HSE06 on r2SCAN+rVV10 geometries predicts that antipolar orthorhombic Pbca ZrO2 with cation fractions of 6.25% barium and 6.25% molybdenum (0 GPa, Zr28Ba2Mo2O64 quasirandom supercell, single configuration) (remark: not checked against measurements) has a theoretical bandgap (counting any defect levels) of 2.8 eV.
ωB97M-V/C-PCM//B3LYP-D4 predicts that the aqueous cleavage of the Si-O bond of Si(OH)3-OSi(OH)3 (a cluster model of SiO2) by HF (2 further explicit waters, etchant at 1 mol/L, associative path) (remark: this method missed its lab check) has a Gibbs free energy of the reactant complex relative to the separated reactants at 25 °C of 19.6 kJ/mol, a G_rel of the Si–F bond-forming, H-transfer transition state TS1 (25 °C, zero at separated reactants) of 65.2 kJ/mol, a Gibbs free energy of the first intermediate (adduct) relative to the separated reactants at 25 °C of 46.6 kJ/mol, a Gibbs free energy of the second intermediate (adduct) relative to the separated reactants at 25 °C of 36.8 kJ/mol, a ΔG(TS3, Si–O cleavage) vs. separated reactants at 25 °C of 37.8 kJ/mol and a Gibbs free energy of the product complex relative to the separated reactants at 25 °C of 8.9 kJ/mol.
rev-vdW-DF2 predicts that a 5-layer stack of H-MoTe2 in AbA BcB CaC AbA CaC stacking (site order: bottom to top, uppercase = anion) (remark: not checked against measurements) has an absolute VBM position (referenced to the vacuum above) of -4.973 eV and an E_CBM − E_vac (top side) of -4.195 eV.
DFT-r2SCAN predicts that a Ga atom (with a share of the trapped electrons; neighbours O at 1.85, 1.90 and 1.94 Å; nearest metal Ga at 2.41 Å; 1.57 Å from the defect) at an O vacancy (charge 0; the missing O was bonded to 2 Ga and 1 Zn; nearest metals Ga at 1.4 Å, Ga at 1.6 Å, Zn at 2.3 Å, Ga at 2.8 Å and Ga at 3.2 Å) in amorphous gallium-zinc oxide (5:1 Ga:Zn) (remark: such values missed their lab check; a learned potential made the glass) has a ⁷¹Ga quadrupolar coupling constant C_Q of -22.3 MHz and an electric-field-gradient (EFG) asymmetry η of 0.49.
DFT-r2SCAN gives W_Hf in polar orthorhombic HfO2 in No. 29 (total magnetization (μB): 2 for q = -2, 1 for q = -3) (remark: one charge is never the lowest (negative U)) a ΔQ (-2/-3) of 7.21 amu^½ Å and a maximum atomic displacement between charge states -2 and -3 of 0.37 Å.
PBE0-D3(BJ)//ωB97X-D3(BJ) predicts that the initial complex formed between NbCl2F3 and HCl in the gas phase before protolytic cleavage to NbCl3F2 and HF (calculated as a singlet) (remark: not checked against measurements) has a ΔH(298 K) relative to separated reactants of -15.4 kJ/mol.
optB86b-vdW on r2SCAN geometries gives dissolved Ta in CHf in No. 225 (chemical-potential range limited by precipitation of the pure elements or by vacancies forming spontaneously, without other compounds as competing phases) (remark: the same calculation in r2SCAN missed its lab check) an equilibrium Ea for Hf-vacancy-assisted diffusion from the ground-state site, Hf-rich of 14.50 eV and an equilibrium activation energy Q for diffusion via Hf vacancies in the C-rich limit, measured from its lowest-energy site of 13.08 eV.
PBEsol + non-self-consistent spin-orbit coupling on rescaled r2SCAN geometries gives a free-standing 0.58 nm diameter [100] nanowire of Al2Pt in No. 225 (9 atoms/cell, cell formula Al6Pt3, 300 K, I ∥ wire axis) (remark: not checked against measurements) a ballistic-limit conductance (chemical potential shift Δμ = -0.2 eV) of 1.56 G₀, a ballistic-limit conductance (chemical potential shift Δμ = -0.1 eV) of 0.0962 G₀, a ballistic-limit conductance (chemical potential shift Δμ = +0.1 eV) of 0.148 G₀ and a ballistic-limit conductance (chemical potential shift Δμ = +0.2 eV) of 1.34 G₀.